Computed values

When Y8MgS4(101) (I4/m, no. 87) (t_film = 7.3 Å) is calculated with HSE06 (remark: doubtful: it includes the strain energy of another functional's geometry), the surface energy is 1.1 J/m².

We ran HSE06 on a neutral Si vacancy in Sc4SiAsS2 (P2/m) (32-atom cell, from the pure elements) (remark: doubtful: it includes the strain energy of another functional's geometry) and found that its defect formation energy is 1.9 eV.

We ran r²SCAN0 on BiLa2SbTe2 (P-4m2, no. 115) and found that its calculated widest gap near the Fermi level is 0.656 eV and its calculated gap between filled and empty levels is 0.656 eV.

When Ga3InZn2Pd8Sc2 (Immm, no. 71) is calculated with PBEsol, the volume is 15 Å³ per atom.

We ran r2SCAN on CuAg3(0001) (P63/mmc, no. 194) (t_film = 9.1 Å) and found that its surface energy is 1.0 J/m².

We ran HSE06 on a Mo-for-Ti substitution in NiAs-type TiSe (1 of 18 replaced) and found that its substitution energy is 2.3 eV.

We ran r²SCAN+rVV10 on a S-for-Br substitution (next to 3 Pb) in a sheet of Pb2CaBr6 (1 of 18 replaced) and found that its net spin moment of the cell is 1 μB and its largest spin moment on one atom is 0.381 μB.

When Ga3Fe8Cr (P-1, no. 2) (middle pair) is calculated with PBEsol (remark: doubtful), the density of states within about 0.4 eV of the Fermi level is 0.889 states/eV per atom, the spin polarisation near the Fermi level is -12.38 %, the net spin moment of the cell is 28.93 μB, the largest spin moment on one atom is 2.167 μB and the interaction energy of the pair (negative for attraction) is -0.030 eV.

When a P-for-S substitution (next to 2 Cd and 2 Mg) in Cd3Mg3S2Te4 (P1, no. 1) (1 of 6 replaced) is calculated with HSE06, the calculated widest gap near the Fermi level is 1.050 eV, the calculated gap between filled and empty levels is 0.653 eV, the net spin moment of the cell is 1 μB and the largest spin moment on one atom is 0.470 μB.

We ran r2SCAN on InLa2Ca (P4/mmm, no. 123) and found that its lattice constant a is 5.107 Å and its lattice constant c is 5.067 Å.

When V7Rh (I4/mmm) is calculated with r2SCAN, the lattice constant a is 4.204 Å, the lattice constant c is 11.92 Å, the density is 7.242 g/cm³, the mean distance to the nearest neighbour is 2.546 Å and the shortest distance between two atoms is 2.532 Å.

We ran HSE06 on In6SeS (P2/m, no. 10) and found that its density of states within about 0.4 eV of the Fermi level is 0.321 states/eV per atom and its energy of mixing from In3Se and In3S in the R-3m structure is 2.984 meV/atom.

When an Al-for-Pd substitution in SnPdSe3 (C2/m, no. 12) (1 of 6 replaced) is calculated with rVV10 (remark: doubtful), the substitution energy is -0.3 eV.

When a neutral Nb vacancy defect (site 2 of 3) in Mo6Nb5Ti (Immm, no. 71) (24 atoms/cell) is calculated with r2SCAN, the mean outward shift of the defect site's first shell of neighbours is -0.046 Å and the largest shift of a host atom is 0.051 Å.

When Hf3Zr2C3N2 (Cm) is calculated with HSE12+SOC (remark: doubtful: the k-mesh, or the interpolation on it, may be too coarse), the density of states within about 0.4 eV of the Fermi level is 0.172 states/eV per atom.

We ran AM05 on AlFeGe(001) (P4/nmm, no. 129) (t_film = 16.4 Å) and found that its work function is 3.7 eV.